With PW6B95-D3(BJ)//ωB97X-D3(BJ), we obtain for the gas-phase insertion HfF4 + SiCl2 → Hf(SiCl2F)F3 (remark: the same calculation in ωB97M-V missed its lab check on transition metals' reaction enthalpies) a heat of reaction ΔH at 298 K of -59.8 kJ/mol.
With PBE0-D3(BJ)//ωB97X-D3(BJ), we obtain for the gas-phase protolysis Pt(MeCp)(CH3)3 + HCOOH → Pt(HCOO)(MeCp)(CH3)2 + CH4 (remark: the same calculation in ωB97M-V missed its lab check on transition metals' reaction enthalpies) a heat of reaction ΔH at 298 K of -25.9 kJ/mol.
Calculations on the gas-phase reaction SeH(OtBu) → SeH(OH) + Me2C=CH2 with CCSD(T)//PBE0-D3(BJ) (remark: not checked against measurements) yield a heat of reaction at 298 K (ΔH, negative if exothermic) of 71.5 kJ/mol.
Calculations on the gas-phase abstraction Ir(acac)(CO)2 + CH3 → Ir(CH3C(O)CHC(CH2)O)(CO)2 + CH4 (acac: acetylacetonate) with PW6B95-D3(BJ)//ωB97X-D3(BJ) (remark: the same calculation in ωB97M-V missed its lab check on transition metals' reaction enthalpies) yield a heat of reaction ΔH at 298 K of -52.7 kJ/mol.
Calculations on the gas-phase reaction CH2NCCH → CHCNCH + H with ωB97M-V//PBE0-D3(BJ) yield a ΔH_rxn at 298 K of 417.3 kJ/mol.
With CCSD(T)//ωB97X-D3(BJ), we obtain for the protonolysis channel of the gas-phase AlCl₃ + CH₃CH(CH₃)OH reaction leading to Al(CH₃CH(CH₃)O)Cl₂ + HCl a heat of reaction ΔH at 298 K of 11.4 kJ/mol.
Calculations on the gas-phase reaction Al(CH3CH(CH3)O)(CH3)2 + SiH(NH2)3 → AlH(CH3)2 + Si(NH2)3(OCH(CH3)2) (second reactant: a molecular model of a hydride on nitride; surface modeled: silicon nitride) with ωB97M-V//ωB97X-D3(BJ) (remark: not checked against measurements) yield a heat of reaction ΔH at 298 K of 20.2 kJ/mol, a reaction Gibbs free energy (T = 100 °C, p = 1 bar) of 24.3 kJ/mol, a reaction Gibbs free energy (T = 200 °C, p = 1 bar) of 25.2 kJ/mol, a reaction Gibbs free energy (T = 300 °C, p = 1 bar) of 26.0 kJ/mol and a reaction Gibbs free energy (T = 400 °C, p = 1 bar) of 26.8 kJ/mol.
With ωB97M(2)//PBE0-D3(BJ), we obtain for the gas-phase reaction ZrCp(NMe2)3 + HF → ZrCpF(NMe2)2 + HNMe2 (remark: not checked against measurements) a heat of reaction at 298 K (ΔH, negative if exothermic) of -117.8 kJ/mol.
With ωB97M-V//ωB97X-D3(BJ), we obtain for the gas-phase protolysis TaI5 + HCOOH → Ta(HCOO)I4 + HI (remark: this method missed its lab check on transition metals' reaction enthalpies) a heat of reaction ΔH at 298 K of -33.3 kJ/mol, a reaction Gibbs free energy (T = 100 °C, p = 1 bar) of -25.5 kJ/mol, a reaction Gibbs free energy (T = 200 °C, p = 1 bar) of -23.8 kJ/mol, a reaction Gibbs free energy (T = 300 °C, p = 1 bar) of -22.3 kJ/mol and a reaction Gibbs free energy (T = 400 °C, p = 1 bar) of -20.9 kJ/mol.
With ωB97M(2)//PBE0-D3(BJ), we obtain for the gas-phase reaction RuCl3 + NH3 → RuCl2(NH2) + HCl (remark: not checked against measurements; a ground state's spin is unsure) a heat of reaction at 298 K (ΔH, negative if exothermic) of 20.8 kJ/mol.
Calculations on the vapor-phase ligand metathesis of SiH₃N(CH₃)₂ with BCl₃ giving SiH₂ClN(CH₃)₂ and BHCl₂ with ωB97M-V//ωB97X-D3(BJ) (remark: not checked against measurements) yield a heat of reaction ΔH at 298 K of -40.8 kJ/mol, a reaction Gibbs free energy (T = 100 °C, p = 1 bar) of -42.1 kJ/mol, a reaction Gibbs free energy (T = 200 °C, p = 1 bar) of -42.0 kJ/mol, a reaction Gibbs free energy (T = 300 °C, p = 1 bar) of -41.8 kJ/mol and a reaction Gibbs free energy (T = 400 °C, p = 1 bar) of -41.5 kJ/mol.
Calculations on the gas-phase reaction Hf(CH3O)3Cp + SiH3NHSiH3 → Hf(N(SiH3)2)(CH3O)2Cp + CH3OH (second reactant: a molecular model of an imide bridge; surface modeled: silicon nitride) with PBE0-D3(BJ)//ωB97X-D3(BJ) (remark: not checked against measurements) yield a heat of reaction ΔH at 298 K of 32.3 kJ/mol.
Calculations on the gas-phase reaction Al(CH3CH(CH3)O)(CH3)2 → AlH(CH3)2 + CH3C(CH3)O with RPBE//PBE0-D3(BJ) (remark: the same calculation in ωB97M-V missed its lab check) yield a ΔH_rxn at 298 K of 143.7 kJ/mol.
Calculations on the gas-phase reaction NbF5 + NH3 → NbF4(NH2) + HF with r2SCAN-D4//PBE0-D3(BJ) (remark: not checked against measurements) yield a heat of reaction at 298 K (ΔH, negative if exothermic) of 63.0 kJ/mol.
Calculations on the gas-phase reaction V(O)Et3 → V(O)HEt2 + C2H4 with ωB97M(2)//PBE0-D3(BJ) (remark: not checked against measurements) yield a heat of reaction at 298 K (ΔH, negative if exothermic) of 106.8 kJ/mol.
With RPBE//PBE0-D3(BJ), we obtain for the gas-phase reaction Pt(MeCp)(CH3)3 → Pt(MeCp)(CH3) + C2H6 (remark: not checked against measurements; a ground state's spin is unsure) a ΔH_rxn at 298 K of 27.4 kJ/mol.
Calculations on the gas-phase reaction Zn(NMe2)2 + H2S → Zn(NMe2)(SH) + HNMe2 with PBE0-D3(BJ) (remark: not checked against measurements) yield a heat of reaction at 298 K (ΔH, negative if exothermic) of -86.2 kJ/mol and a reaction entropy at 298 K and 1 bar of 26 J/(mol K).
Calculations on the gas-phase reaction SiH2(NEt2)2 → SiH(NEt2) + HNEt2 with ωB97M(2)//PBE0-D3(BJ) (remark: not checked against measurements) yield a heat of reaction at 298 K (ΔH, negative if exothermic) of 202.5 kJ/mol.
Calculations on the gas-phase reaction BMe3 + H2O → BMe2(OH) + CH4 with PBE0-D3(BJ) yield a heat of reaction at 298 K (ΔH, negative if exothermic) of -131.0 kJ/mol and a reaction entropy at 298 K and 1 bar of -13 J/(mol K).
Calculations on the gas-phase ligand exchange Pt(acac)2 + SiH2Cl2 → Pt(acac)Cl + SiH2ClOC(CH3)(CHC(CH3)(O)) (acac: acetylacetonate) with PW6B95-D3(BJ)//ωB97X-D3(BJ) (remark: not checked against measurements) yield a heat of reaction ΔH at 298 K of 121.9 kJ/mol.
Calculations on the gas-phase reaction between MoO₂Cl₂ and CH₄ yielding the addition product Mo(CH₃O)(OH)Cl₂ with CCSD(T)//ωB97X-D3(BJ) (remark: not checked against measurements) yield a heat of reaction ΔH at 298 K of 148.2 kJ/mol.
Calculations on the gas-phase proton-transfer reaction Rh(CH₂CHCH₂)₃ + CH₃OH → Rh(CH₂CHCH₂)₂(CH₃O) + CH₃CHCH₂ with ωB97M-V//ωB97X-D3(BJ) (remark: this method missed its lab check on transition metals' reaction enthalpies) yield a heat of reaction ΔH at 298 K of 63.7 kJ/mol, a reaction Gibbs free energy (T = 100 °C, p = 1 bar) of 53.3 kJ/mol, a reaction Gibbs free energy (T = 200 °C, p = 1 bar) of 50.9 kJ/mol, a reaction Gibbs free energy (T = 300 °C, p = 1 bar) of 48.6 kJ/mol and a reaction Gibbs free energy (T = 400 °C, p = 1 bar) of 46.5 kJ/mol.
Calculations on the gas-phase reaction Sc(NEtMe)3 + NH3 → Sc(NH2)(NEtMe)2 + HNEtMe with ωB97M-V//PBE0-D3(BJ) (remark: not checked against measurements) yield a heat of reaction at 298 K (ΔH, negative if exothermic) of -1.0 kJ/mol, a ΔrG (298 K, 1 bar) of -14 kJ/mol, a ΔrG (500 K, 1 bar) of -24 kJ/mol and a ΔrG (700 K, 1 bar) of -35 kJ/mol.
With PBE0-D3(BJ), we obtain for the gas-phase reaction Pd(iPr-amd)2 + H2O → Pd(OH)(iPr-amd) + HiPr-amd (iPr-amd: N,N'-diisopropylacetamidinato) (remark: not checked against measurements) a heat of reaction at 298 K (ΔH, negative if exothermic) of 110.8 kJ/mol and a reaction entropy at 298 K and 1 bar of 72 J/(mol K).